Computed values

HSE06 predicts that CuInAl3GaO8 (space group R3m) ((0001) biaxial strain, ε = -0.5%) has a lattice parameter along the a axis of 5.782 Å, a cell length c of 14.59 Å, a D_calc of 5.390 g/cm^3, a mean NN distance of 1.929 Å, a d_min(O–first shell) of 1.890 Å and a maximum distance from O to its first-shell neighbors of 2.040 Å. HSE06 gives La4Hf3ZrGe4 (space group C2/m) an electronic DOS in a window of about ±0.4 eV centered on the Fermi energy of 0.980 states/eV per atom and an alloy formation enthalpy from the I4/mmm parent compounds LaZrGe and LaHfGe of -0.348 meV/atom. OFR2 gives CuHf2Sb3 (space group P-4m2) an electronic DOS in a window of about ±0.2 eV centered on the Fermi energy of 0.527 states/eV per atom. HSE06 gives TiPd3Zn2 (space group P4/mmm) (remark: doubtful: it includes the strain energy of another functional's geometry) a formation enthalpy of -0.72 eV atom⁻¹. WC predicts that Mn2Fe2HfZrSi4 (space group C222) (remark: doubtful: it includes the strain energy of another functional's geometry) has a formation enthalpy of -0.62 eV atom⁻¹. HISS gives YLuV2O8 (space group I-4m2) a calculated minimum vertical band gap of 5.391 eV, a hole effective mass (harmonic mean over directions) of 4.224 m0, a Hill shear modulus of 59.00 GPa, a Young's modulus (Voigt–Reuss–Hill average) of 156.4 GPa, a single-crystal elastic constant C11 of 270.5 GPa and a single-crystal elastic constant C12 of 51.78 GPa. r2SCAN predicts that Ti2MoZr6N3 (space group C2/m) (remark: without LO-TO splitting) has a highest Γ-point phonon frequency of 687 1/cm. PBEsol gives Y2C electride (space group R-3m) a θD from elastic constants of 284.9 K. r2SCAN gives wurtzite BeS ((11-20) biaxial strain, ε = +0.75%) a lattice parameter along the a axis of 3.453 Å, a cell length c of 5.709 Å, a D_calc of 2.326 g/cm^3, a mean NN distance of 2.113 Å, a d_min(Be–first shell) of 2.113 Å and a maximum distance from Be to its first-shell neighbors of 2.133 Å. Experimentally, unstrained BeS (ZnS type, F-43m) has a density of 2.36 g/cm³. WC predicts that SrZnSi2N4 (space group I-4) has a calculated Eg of 1.94 eV. RS-DDH predicts that NaGaO2 (space group I-42d) ((100) biaxial strain, ε = -3%) has a calculated minimum vertical band gap of 6.031 eV. MACE-MPA-0 (machine-learned potential) gives Ca2IrNi (space group R3m) (remark: doubtful: it includes the strain energy of another functional's geometry) a formation enthalpy of -0.27 eV atom⁻¹.